{"formula": "an extra Pd atom in amorphous W4N", "case": "relaxed from the largest voids, mean over sites", "xc": "r²SCAN", "remark": "a learned potential made the glass", "Bader effective charge of Pd at the easiest hop's saddle, positive for electron loss [e]": -0.77, "volume enclosed by the zero-flux surfaces around Pd at the lowest-barrier hop's saddle point [Å^3]": 16.9, "magnetic moment on Pd at the transition state for the lowest-energy-barrier hop [μB]": 0, "d_min(Pd–X), X = any atom, at the lowest-energy-barrier saddle point [Å]": 2.36}